DFT results

We ran r2SCAN meta-GGA on AlNb2Ru5Si2 (space group #127) and found that its mean Bader charge (Nb) is 1.31 e, its mean Bader charge (Ru) is -1.29 e, its mean Bader charge (Al) is 1.95 e and its mean Bader charge (Si) is 0.94 e.
When As2Bi2InPd7 (space group #12) is calculated with r2SCAN meta-GGA, the mean Bader charge (Pd) is -0.28 e, the mean Bader charge (In) is 0.82 e, the mean Bader charge (Bi) is 0.48 e and the mean Bader charge (As) is 0.08 e.
We ran r2SCAN meta-GGA on Ti3TaNi12 (space group P4/mmm) and found that its mean Bader charge (Ti) is 1.47 e, its mean Bader charge (Ta) is 1.35 e and its mean Bader charge (Ni) is -0.48 e.
When Co4Ge5 (space group #116) is calculated with r2SCAN meta-GGA, the mean Bader charge (Co) is -0.18 e and the mean Bader charge (Ge) is 0.15 e.
When Ba2ClO4V (space group #57) is calculated with r2SCAN meta-GGA, the mean Bader charge (Ba) is 1.64 e, the mean Bader charge (V) is 2.22 e, the mean Bader charge (O) is -1.17 e and the mean Bader charge (Cl) is -0.82 e.
When Ca3Ir2LaMn2O12 (space group #1) is calculated with r2SCAN+U, the mean Bader charge (Ca) is 1.61 e, the mean Bader charge (La) is 2.15 e, the mean Bader charge (Mn) is 1.81 e, the mean Bader charge (Ir) is 1.87 e and the mean Bader charge (O) is -1.19 e.
We ran r2SCAN+rVV10 on In2Se (space group #194) and found that its mean Bader charge (In) is 0.47 e and its mean Bader charge (Se) is -0.93 e.
When Au3BiSn2 (space group #11) is calculated with r2SCAN meta-GGA, the mean Bader charge (Au) is -0.68 e, the mean Bader charge (Sn) is 0.75 e and the mean Bader charge (Bi) is 0.56 e.
We ran r2SCAN meta-GGA on B4DyFe (space group #55) and found that its mean Bader charge (Dy) is 1.68 e, its mean Bader charge (Fe) is 0.48 e and its mean Bader charge (B) is -0.54 e.
When Ag3Al (space group R3) is calculated with r2SCAN meta-GGA, the mean Bader charge (Ag) is -0.35 e and the mean Bader charge (Al) is 1.05 e.
We ran r2SCAN meta-GGA on BiGa3La2Pt4 (space group #115) and found that its mean Bader charge (La) is 1.69 e, its mean Bader charge (Pt) is -1.23 e, its mean Bader charge (Ga) is 0.44 e and its mean Bader charge (Bi) is 0.24 e.
When Ga4Ni4Y3 (space group #71) is calculated with r2SCAN meta-GGA, the mean Bader charge (Y) is 1.71 e, the mean Bader charge (Ni) is -0.93 e and the mean Bader charge (Ga) is -0.35 e.